Task: estimate the r2SCAN result for NaCl-type thorium(IV) carbide.
Answer: reflectance (λ = 450 nm) 30 %, reflectance (λ = 550 nm) 41 %, reflectance (λ = 633 nm) 45 % and reflectance (λ = 650 nm) 45 %

Q: What does r2SCAN give for BaSrNi2As4 (Amm2)?
A: The reflectance (λ = 450 nm) is 37 %, the reflectance (λ = 550 nm) is 44 %, the reflectance (λ = 633 nm) is 48 % and the reflectance (λ = 650 nm) is 49 %.

Task: estimate the r2SCAN result for CaMgPt2Ga4 (Amm2).
Answer: reflectance (λ = 450 nm) 51 %, reflectance (λ = 550 nm) 59 %, reflectance (λ = 633 nm) 60 % and reflectance (λ = 650 nm) 60 %

Q: What does r2SCAN give for LaFe2Si (R-3m)?
A: The reflectance (λ = 450 nm) is 52 %, the reflectance (λ = 550 nm) is 56 %, the reflectance (λ = 633 nm) is 56 % and the reflectance (λ = 650 nm) is 57 %.

Q: What does r2SCAN give for LaNi2PtB (Imma)?
A: The reflectance (λ = 450 nm) is 49 %, the reflectance (λ = 550 nm) is 55 %, the reflectance (λ = 633 nm) is 56 % and the reflectance (λ = 650 nm) is 56 %.

Q: What does r2SCAN give for Y2Pd4InGe3 (P-4m2)?
A: The reflectance (λ = 450 nm) is 42 %, the reflectance (λ = 550 nm) is 47 %, the reflectance (λ = 633 nm) is 61 % and the reflectance (λ = 650 nm) is 62 %.

Task: estimate the r2SCAN result for La2Pt2Sn (P4/mbm).
Answer: reflectance (λ = 450 nm) 47 %, reflectance (λ = 550 nm) 45 %, reflectance (λ = 633 nm) 43 % and reflectance (λ = 650 nm) 44 %

Q: What does r2SCAN give for Ca3Cu3Ga8 (Immm)?
A: The reflectance (λ = 450 nm) is 59 %, the reflectance (λ = 550 nm) is 59 %, the reflectance (λ = 633 nm) is 58 % and the reflectance (λ = 650 nm) is 59 %.

Q: What does r2SCAN+rVV10 give for TaTeSe (P21/m)?
A: The reflectance (λ = 450 nm) is 26 %, the reflectance (λ = 550 nm) is 30 %, the reflectance (λ = 633 nm) is 37 % and the reflectance (λ = 650 nm) is 39 %.

Q: What does r2SCAN+rVV10 give for HfSnBi (P4/nmm)?
A: The reflectance (λ = 450 nm) is 51 %, the reflectance (λ = 550 nm) is 49 %, the reflectance (λ = 633 nm) is 49 % and the reflectance (λ = 650 nm) is 49 %.

Q: What does r2SCAN give for Ba2MgPt3Ge4 (P-4m2)?
A: The reflectance (λ = 450 nm) is 38 %, the reflectance (λ = 550 nm) is 49 %, the reflectance (λ = 633 nm) is 55 % and the reflectance (λ = 650 nm) is 55 %.

Task: estimate the r2SCAN result for BaAg3Si (P4/nmm).
Answer: reflectance (λ = 450 nm) 52 %, reflectance (λ = 550 nm) 56 %, reflectance (λ = 633 nm) 55 % and reflectance (λ = 650 nm) 55 %

Q: What does r2SCAN give for PdCuAuIn (F-43m)?
A: The reflectance (λ = 450 nm) is 35 %, the reflectance (λ = 550 nm) is 62 %, the reflectance (λ = 633 nm) is 74 % and the reflectance (λ = 650 nm) is 80 %.

Task: estimate the r2SCAN result for NbRuZn4 (F-43m).
Answer: reflectance (λ = 450 nm) 56 %, reflectance (λ = 550 nm) 59 %, reflectance (λ = 633 nm) 59 % and reflectance (λ = 650 nm) 59 %

Q: What does r2SCAN give for MgAgGa (Pmma)?
A: The reflectance (λ = 450 nm) is 79 %, the reflectance (λ = 550 nm) is 78 %, the reflectance (λ = 633 nm) is 76 % and the reflectance (λ = 650 nm) is 76 %.

Q: What does r2SCAN give for ScRhSn (P6_3/mmc)?
A: The reflectance (λ = 450 nm) is 46 %, the reflectance (λ = 550 nm) is 47 %, the reflectance (λ = 633 nm) is 50 % and the reflectance (λ = 650 nm) is 51 %.

Q: What does r2SCAN+U give for LaNiO3 (R-3c)?
A: The reflectance (λ = 450 nm) is 15 %, the reflectance (λ = 550 nm) is 15 %, the reflectance (λ = 633 nm) is 20 % and the reflectance (λ = 650 nm) is 20 %.

Q: What does r2SCAN give for Ca2Cu4GeSi (P-3m1)?
A: The reflectance (λ = 450 nm) is 40 %, the reflectance (λ = 550 nm) is 51 %, the reflectance (λ = 633 nm) is 61 % and the reflectance (λ = 650 nm) is 63 %.

Task: estimate the r2SCAN result for Sc2GaS4 (Fd-3m).
Answer: reflectance (λ = 450 nm) 23 %, reflectance (λ = 550 nm) 16 %, reflectance (λ = 633 nm) 12 % and reflectance (λ = 650 nm) 12 %

Task: estimate the r2SCAN result for MgPtGe (F-43m).
Answer: reflectance (λ = 450 nm) 38 %, reflectance (λ = 550 nm) 79 %, reflectance (λ = 633 nm) 83 % and reflectance (λ = 650 nm) 84 %

Q: What does r2SCAN+rVV10 give for NbWTe4 (Cm)?
A: The reflectance (λ = 450 nm) is 41 %, the reflectance (λ = 550 nm) is 37 %, the reflectance (λ = 633 nm) is 37 % and the reflectance (λ = 650 nm) is 37 %.

Task: estimate the r2SCAN result for Mg3Pd2PtIn3 (P-62m).
Answer: reflectance (λ = 450 nm) 58 %, reflectance (λ = 550 nm) 63 %, reflectance (λ = 633 nm) 71 % and reflectance (λ = 650 nm) 71 %

Task: estimate the r2SCAN result for ScHfTi (Cmcm).
Answer: reflectance (λ = 450 nm) 53 %, reflectance (λ = 550 nm) 56 %, reflectance (λ = 633 nm) 56 % and reflectance (λ = 650 nm) 54 %

Task: estimate the r2SCAN result for Y3Ni2Ag (P4/mmm).
Answer: reflectance (λ = 450 nm) 39 %, reflectance (λ = 550 nm) 41 %, reflectance (λ = 633 nm) 46 % and reflectance (λ = 650 nm) 48 %